Simulation summary

Y2IrNiZn (Imm2)
functional: PBEsol+DMFT
calculated band gap: 0.00 eV

Al2Ga8AsPSb8 (No. 8)
functional: WC
calculated band gap: 0.00 eV

Al3Sc2La (No. 123)
functional: HSE06
calculated band gap: 0.00 eV

Pb7S3Se4 (C2/m), (110) surface, 8.3 Å film
functional: HSE06
calculated band gap: 1.61 eV

FrCdI3 (C2/m)
functional: HSE06
calculated band gap: 3.85 eV

CoNbGe (No. 62), (010)-oriented surface, 5.6-Å-thick slab
functional: GGA-PBEsol
calculated band gap: 0.00 eV

vacancy-ordered double perovskite cesium hexabromostannate(IV), (111)-oriented surface, 18.7-Å-thick slab
functional: PBE0@PBE
calculated band gap: 3.36 eV

SnNiLa3 (No. 194), (10-10)-oriented surface, 12.8-Å-thick slab
functional: r2SCAN+rVV10
calculated band gap: 0.00 eV

CuP4 (No. 14)
functional: r²SCAN
calculated band gap: 0.00 eV

Sc6ZnBi2 (P-62m), (10-10) surface, 6.7 Å film
functional: HSE06
calculated band gap: 0.00 eV

RbK5AsBi (No. 187)
functional: MN12-SX
calculated band gap: 0.34 eV

Rb2N3I (P4/mbm)
functional: HISS
calculated band gap: 5.53 eV

Ti4Ir3, (10-10) film, about 13 Å thick, with Nb for the outermost Ti
functional: GGA-PBEsol
calculated band gap: 0.00 eV

Ba2As (No. 139), (100)-oriented surface, 4.9-Å-thick slab
functional: HSE06
calculated band gap: 0.00 eV

MgPt2Zn2Ga2 (R-3m), (11-20) surface, 10.8 Å film
functional: HSE06
calculated band gap: 0.00 eV

Ta2MoS5Se (Cm), sheet, 1 layer
functional: rVV10
calculated band gap: 0.00 eV

Cu2PdPt (No. 225), (110)-oriented surface, 10.5-Å-thick slab
functional: HSE06
calculated band gap: 0.00 eV

SnInAu (No. 216), (110)-oriented surface, 11.7-Å-thick slab
functional: HSE06
calculated band gap: 0.00 eV

Pt2Y7Se2 (No. 44), (010)-oriented surface, 15.1-Å-thick slab
functional: GGA-PBEsol
calculated band gap: 0.00 eV

HfTe (P-6m2), (11-20) surface, 9.2 Å film
functional: r²SCAN
calculated band gap: 0.00 eV

MoWSSe3 (No. 11)
functional: HSE06
calculated band gap: 1.42 eV

LiCsS (No. 11)
functional: HSE06
calculated band gap: 3.18 eV

AlAu2 (No. 62), (001)-oriented surface, 13.3-Å-thick slab
functional: MS-B86bl
calculated band gap: 0.00 eV
lab value: bulk AlAu2 (phase not stated): band gap = 0 eV (metallic, no gap)

Ti2ZrHf2S10 (No. 12), nanosheet, thickness of 2 layers
functional: HSE06+D3(BJ)
calculated band gap: 1.35 eV

Ti2W10AlCu3 (Fmm2)
functional: HSE06
calculated band gap: 0.00 eV

RhLaSiN (No. 129), (100)-oriented surface, 7.9-Å-thick slab
functional: HSE06
calculated band gap: 0.00 eV

In2GeS (No. 122)
functional: SCAN
remark: doubtful: the gap is so narrow that the bands may be crossed or inverted
calculated band gap: 0.11 eV

La4Sc, (110) film, about 8 Å thick ({100} on the underlying cubic axes)
functional: HISS
calculated band gap: 0.00 eV

NbTa2 (No. 164), (10-10)-oriented surface, 16.1-Å-thick slab
functional: HSE06
calculated band gap: 0.00 eV

In8Te2Se3S3 (No. 8)
functional: HISS
calculated band gap: 1.47 eV

ZnCd4S4Se (No. 44), (100)-oriented surface, 8.1-Å-thick slab
functional: HSE06
calculated band gap: 2.46 eV

AlInS2 (No. 62)
functional: LDA
calculated band gap: 0.92 eV